r2SCAN gives MgIn2GeN4 in I-42m (-0.5% biaxial strain in the (100) plane) an average volume per atom of 13.5 Å^3/atom.